Simulation summary

Task: estimate the transition-state theory on HSE06-D3(BJ)//r2SCAN+rVV10 result for the reaction O-H* + Si2Cl6 → O-Si(SiCl3)Cl2* + HCl at a full inhibitor layer of (dimethylamino)trimethylsilane (bound by SiMe3(NMe2) + H* → SiC3H9* + C2H7N; 2.8 per nm²), less one molecule per cell, on amorphous SiO₂ with 4.1 OH/nm² (1.45 nm² slab cell, gas phase at 10 Pa) (remark: not checked against measurements; one patch of a glass that a learned potential made; the slab has a lower form; with estimated vibrations).
Answer: log10 of the net rate per site in s⁻¹, ignoring competing reactions (250 °C) -7.6, log10 of the net rate per site in s⁻¹, ignoring competing reactions (400 °C) -6.3 and log10 of the net rate per site in s⁻¹, ignoring competing reactions (550 °C) -5.3

Q: What does transition-state theory on optB88-vdW//r2SCAN+rVV10 give for the reaction Hf(OtBu)4 → C16H35HfO4* + H* (by C-H scission; Hf(OtBu)4 = tetrakis(tert-butoxo)hafnium) on Ru (0001), bare (1.57 nm² slab cell, gas phase at 10 Pa) (remark: r2SCAN+rVV10 missed its lab check on sticking probabilities; assumes that the H is carried off; with estimated vibrations)?
A: The log10 of the net rate per site in s⁻¹, ignoring competing reactions (150 °C) is 4.1, the log10 of the net rate per site in s⁻¹, ignoring competing reactions (250 °C) is 4.0, the log10 of the net rate per site in s⁻¹, ignoring competing reactions (350 °C) is 4.0 and the log10 of the net rate per site in s⁻¹, ignoring competing reactions (450 °C) is 4.0.

Task: estimate the transition-state theory on HSE06-D3(BJ)//r2SCAN+rVV10 result for the reaction [CHO2]* + HfCl4 → Cl* + [CHO2]HfCl3 at a full inhibitor layer of HCOOH (bound by HCOOH + NH2* → CHO2* + NH3; 4.3 per nm²) on amorphous Si₃N₄ with 4.3 NH₂ and 4.3 NH per 100 Å² of surface (1.16 nm² slab cell, gas phase at 10 Pa) (remark: not checked against measurements; its edge-sharing tetrahedra may be unusually reactive; one patch of a glass that a learned potential made; the slab has a lower form; with estimated vibrations).
Answer: log10 of the net rate per site in s⁻¹, ignoring competing reactions (150 °C) -12.3, log10 of the net rate per site in s⁻¹, ignoring competing reactions (250 °C) -7.7 and log10 of the net rate per site in s⁻¹, ignoring competing reactions (350 °C) -4.7

Task: estimate the transition-state theory on HSE06-D3(BJ)//r2SCAN+rVV10 result for the reaction C6H11* + H2 → C6H12 + H* at a full inhibitor layer of 3-hexyne (bound by hexyne + H* → C6H11*; 2.5 per nm²) on amorphous HfO₂ with 6.7 OH/nm² (1.19 nm² slab cell, gas phase at 10 Pa) (remark: r2SCAN+rVV10 missed its lab check on layers' densities and losses; a higher saddle may lie on the way; one patch of a glass that a learned potential made; with estimated vibrations).
Answer: log10 of the net rate per site in s⁻¹, ignoring competing reactions (150 °C) -30.8, log10 of the net rate per site in s⁻¹, ignoring competing reactions (250 °C) -24.4, log10 of the net rate per site in s⁻¹, ignoring competing reactions (350 °C) -20.0 and log10 of the net rate per site in s⁻¹, ignoring competing reactions (450 °C) -16.8